{"compound": "In4Ge", "space_group": "C2/m", "method": "DFT (r2SCAN)", "distance between the nearest indium and germanium atoms [Å]": 3.07, "nearest-neighbour In–In distance [Å]": 3.07}